Computed values

At the HSE06 hybrid DFT level, RbUSeS (R3m) shows a calculated bandgap energy of 0.65 eV. According to r2SCAN+rVV10, C19H14NP (P-1) has a dE_g/dP of -95.9 meV/GPa, a calculated hydrostatic deformation potential of the gap (dE_g/dlnV) of 1.03 eV, a calculated slope of the minimum direct gap vs. ln(V/V0) of 1.09 eV and an incompressibility K of 10.7 GPa. According to r2SCAN meta-GGA, La2YTaO7 (Cmcm) has an E_above_hull of 79 meV per atom, an atomization energy per atom of 7.23 eV/atom, a crystallographic density Dx of 6.82 g/cm³ and a formation enthalpy with spin-orbit coupling of -3.604 eV/atom. At the r2SCAN meta-GGA level, NaSr2DyF8 (I-4m2) shows an energy offset between the first and second valence bands of 0.04 eV.